First-principles data

formula & symmetry & case & method & E$_{vac}$ − E$_F$ [eV] \\
\hline
monoclinic Pt$_5$B$_2$ & C2/m, no. 12 & (11$\bar{3}$) surface plane & r²SCAN & 5.3 \\
PtGe2 & Fm-3m & (211) surface & r²SCAN & 4.6 \\